amorphous HfO2 with 6.7 OH per nm², tetrakis(dimethylamido)hafnium adsorbed on a full inhibitor layer of methoxytrimethylsilane (bound by SiMe3(OMe) + H* → SiC3H9* + CH4O; 2.5 per nm²), less one molecule per cell,, 1.19 nm² cell; transition-state theory on HSE06-D3(BJ)//r²SCAN+rVV10 (remark: not checked against measurements; one patch of a glass that a learned potential made; with estimated vibrations); activation energy for molecular desorption from the Arrhenius equation at 250 °C 1.08 eV; common logarithm of k$_{des}$ in s⁻¹ for the molecularly adsorbed species leaving intact at 150 °C 6.2; common logarithm of k$_{des}$ in s⁻¹ for the molecularly adsorbed species leaving intact at 250 °C 8.7; common logarithm of k$_{des}$ in s⁻¹ for the molecularly adsorbed species leaving intact at 350 °C 10.4
gas-phase reaction WOCl4 + H2 → W(O)HCl3 + HCl; CCSD(T)//PBE0-D3(BJ) (remark: not checked against measurements); ΔH$_{rxn}$ at 298 K 63.8 kJ mol⁻¹
beta-Si$_3$N$_4$ in #176, antimony-on-nitrogen substitution (SbN), charge +1, spin 1/2, on the N site with 3 Si at a mean 1.74 Å, about Cs symmetry, nucleus: Si with 4 N at 1.68 to 1.96 Å, 2.61 Å from the atom with the most spin; r²SCAN on HSE06 geometries (remark: this charge is never the stable one; the isotropic part lacks core polarization); isotropic hyperfine interaction with the ²⁹Si nucleus -11.8 MHz; A$_{dip}$(²⁹Si) (A∥ = A$_{iso}$ + 2A_dip) -12.3 MHz
La,Y-codoped m-HfO$_2$ (P21/c), 6.25% La and 6.25% Y per cation site, compensating V_O on 3.12% of O sites, 0 GPa, Hf$_{28}$La$_2$Y$_2$O$_{62}$ quasirandom supercell, single configuration; r²SCAN+rVV10 (remark: not checked against measurements); B$_H$ 172 GPa; VRH shear modulus 91 GPa
amorphous InGaZnO4 of low density (5.24 g/cm³), 11 O atoms (those within 4 Å of the defect) at an O vacancy holding one H (charge +1; as H on metal; the missing O was bonded to 1 In and 2 Zn; nearest metals Zn at 1.8 Å, In at 2.2 Å, Zn at 2.9 Å, Ga at 3.1 Å and Ga at 3.2 Å); r2SCAN (remark: not checked against measurements; a learned potential made the glass; without the cell's charged background, about 0.2 eV higher per unit of positive charge); mean O 1s binding energy shift in the initial-state approximation, relative to the same atoms without the defect 0.19 eV
amorphous SiO$_2$ with a surface OH density of 4.1 nm⁻², C atom (in C3H7Cl2Si; bonded to 3 H and C) of the adsorbed product of the step O-H* + Si(nPr)Cl3 → O-Si(nPr)Cl2* + HCl, surface coverage 0.69 nm⁻²; HSE06 ΔSCF on r²SCAN+rVV10 geometries (remark: its lab check passed, but had no case like this; one small patch, and a learned potential made the glass; the surface is metastable, as it has a lower form; the product may have lower forms); C 1s XPS peak position on a binding-energy scale zeroed at the adsorbate-free surface's vacuum level and calibrated with one measured line 290.09 eV
clean (111) surface of platinum, O atom (bonded to 3 Pt of the surface) of the adsorbed product of the step RuO4 → RuO3* + O*, surface coverage 0.94 nm⁻²; r²SCAN+rVV10 (remark: the program warned about the relaxation's electronic state; the product may have lower forms); length of the shortest bond from oxygen to surface platinum 2.02 Å; maximum bond length r$_{max}$(O–Pt_surf) 2.03 Å; z coordinate relative to the highest non-hydrogen atom of the slab without adsorbate 1.1 Å
HF-induced splitting of SiH(OH)$_2$-GeH$_3$ (SiGe model cluster) at its Si–Ge bond under aqueous conditions, associative pathway, 3 additional explicit waters, etchant concentration 1 mol/L; PBE0-D3(BJ)/SMD//B3LYP-D4 (remark: this method missed its lab check; in ωB97M-V/SMD it lies below a neighboring minimum, so is no barrier from that side); Gibbs free energy of TS3 (H transfer) relative to the separated reactants at 25 °C 28.8 kJ mol⁻¹
GaN(0001) surface with spectator H adatoms away from the reaction site, reaction OH* + H* → H2O(g) (recombinative desorption) at two neighbouring top atoms (Ga-OH and Ga-H), H coverage of 3/4 monolayer, surface supercell of 1.05 nm²; transition-state theory on HSE06-D3(BJ)//r²SCAN+rVV10 (remark: r2SCAN+rVV10 missed its lab check on barriers; the products lie above the transition state); log10(k/s⁻¹) at 700 °C 4.0; log10(k/s⁻¹) at 900 °C 5.5; log10(k/s⁻¹) at 1100 °C 6.6
TiN(100) (clean surface), reaction H2 → H* + H* (with one H going to the surface's N), 1.16 nm² supercell, gas pressure 10 Pa; transition-state theory on rev-vdW-DF2//r²SCAN+rVV10 (remark: r2SCAN+rVV10 missed its lab check on barriers; with estimated vibrations); decadic logarithm of the rate coefficient in s⁻¹ for reaction out of the adsorbed state at 250 °C 4.8
H$_2$_i molecule in a-In-Ga-Zn-O at an In:Ga:Zn atomic ratio of 2:3:1, mean across sites adjacent to voids; HISS (remark: a learned potential made the glass; not checked against measurements); lowest single-hop barrier for H$_2$ dissociation into a metal-bound H and a hydroxyl in charge state 0 0.68 eV; barrier height of the easiest single hop of H$_2$ to a new site, charge state 0 1.05 eV
carbon-doped oxide (SiCOH) with one CH3 for every three Si (amorphous Si$_{30}$C$_{10}$O$_{55}$H$_{30}$ model), one CO2 molecule, diffusion bottleneck in a single cell, its center 1.24 Å from the closest atom of the guest-free glass, closest contact d(C–H) = 2.37 Å; transition-state theory on r²SCAN+rVV10 (remark: not checked against measurements; the glass is a bond-switching model; may hold only below about 10^5 Pa; one of the path's saddles is unconfirmed, so the barrier may be too low; uncertain by an order of magnitude or more; a real film may be far more permeable); log10(P in mol/m/s/Pa) for the given cell, dilute-gas regime, 25 °C -18.4
cubic GaP, oxygen-on-phosphorus substitution (OP), spin-polarized, total moment 0 μB at charge state +1 and 1 μB at charge state 0; HSE06 (remark: this level is far from its measurements; such barriers missed their lab check, and real ones can be far lower); classical barrier for hole capture at charge state 0 (configuration-coordinate diagram) 0.70 eV; Marcus barrier for hole capture in charge state 0 0.71 eV
regular Hf-O bond near the a-HfO$_2$/a-InGaZnO$_4$ interface, 1.5 Å into the amorphous HfO2 from interface 2, total charge 0, reaction: Hf-O + H2 → Hf-H + H-O; RPBE (remark: one path at one site in one model; not checked against measurements); IS energy referenced to the separated reactants, neutral site and gas-phase H$_2$ 1.95 eV; final-state energy on the reaction path, measured from the unreacted neutral site and isolated H$_2$ 2.31 eV
(310) boundary between twin-related grains of MnP-type NiSi; LAK + Landauer transport (remark: the same calculation in r2SCAN missed its lab check on pure metals' clean boundaries); area-specific resistance 1.11 fΩ m²; average probability of electron reflection 40.6 %; Landauer conductance per unit cross-sectional area 0.3654 ×10¹⁵ S/m²
reaction 1/2 [RhCl(PF3)2]2(g) + 1/2 H2(g) → Rh(s) + 2 PF3(g) + HCl(g); ωB97M-V with measured sublimation enthalpies (remark: this method missed its lab check); change in enthalpy on reaction, ΔH, at 298 K 0.57 eV
monoclinic ZrO$_2$, chromium-on-zirconium substitution (CrZr), minimum-energy configuration at every charge state; r2SCAN (remark: the supercell may bias an open shell's anisotropy; not checked against measurements); ∂E^f/∂ε$_{biax}$, (001) plane, tensile ε > 0, q = -1, E$_F$ = VBM 81 meV/%; slope of defect formation energy vs. tensile strain, uniaxial stress along [100], charge -1, Fermi level at the valence band edge -28 meV/%
gaseous YMe, name: methylyttrium; ωB97M-V//ωB97X-D3(BJ); spin multiplicity of the ground state 1
c-Si, copper interstitial defect paired with substitutional zinc (Cu$_{i}$–Zn$_{Si}$), charge +1, spin 1, about C3v symmetry, nucleus: Si with 4 Si at 2.35 to 2.37 Å, 2.35 Å from the atom with the most spin, mean of 6 alike; DD-PBE0 on HSE06 geometries (remark: the ground state is unsure; probably depends on the cell's size); Voronoi spin population of the atom 0.030 electrons
the reaction CH3C(O)O* → CH3CO* + O* on Ir(111); r²SCAN+rVV10//rev-vdW-DF2 (remark: not checked against measurements); ΔE$_{rxn}$ (species adsorbed separately) 0.37 eV
Os in P63/mmc, free-standing 0.95 nm diameter [10-10] nanowire, 24 atoms per repeat; PBEsol on rescaled r²SCAN geometries (remark: functionals differ widely on its moments); max. site magnetic moment 0.07 μB; lowest signed atom-resolved magnetic moment (positive along the largest moment) 0.00 μB; net total of the atom-resolved magnetic moments (24-atom cell) 0.52 μB
gaseous P(vinyl)3, name: trivinylphosphine; binary-encounter-Bethe (BEB) theory on Hartree-Fock orbitals with an ωB97M-V threshold (remark: not checked against measurements); total electron impact ionisation cross-section at 70 eV 17.9 Å²; total electron impact ionisation cross-section at 100 eV 17.2 Å²; total electron impact ionisation cross-section at 200 eV 13.3 Å²; total electron impact ionisation cross-section at 500 eV 7.70 Å²; total electron impact ionisation cross-section at 1000 eV 4.63 Å²
gaseous CrF⁻, quintet, anion of: chromium monofluoride; PBE0-D3(BJ)//ωB97X-D3(BJ); electronic energy at spin multiplicity 7 referenced to multiplicity 5 0.11 eV
Σ37 (743)[-111] symmetric tilt grain boundary in bcc W; PBEsol (remark: the same calculation in r2SCAN missed its lab check; may depend on the cell's size); grain-boundary energy, γ$_{GB}$ 1.944 J/m²